Simulation summary

We ran ωB97X-V on the reactant complex of the gas-phase ligand exchange NiH(tmeda)Cl + BH3 → NiH2(tmeda) + BH2Cl (triplet; tmeda: tetramethylethylenediamine) and found that its B-Cl distance (bond that the reaction forms) is 3.80 Å and its B-Cl Mayer bond order (bond that the reaction forms) is 0.03.
We ran ωB97X-D3(BJ) on the reactant complex of the gas-phase ligand exchange Mo((CH3)3CN)2Cl2 + BH3 → MoH((CH3)3CN)2Cl + BH2Cl (singlet) and found that its B-Cl distance (bond that the reaction forms) is 3.51 Å and its B-Cl Mayer bond order (bond that the reaction forms) is 0.00.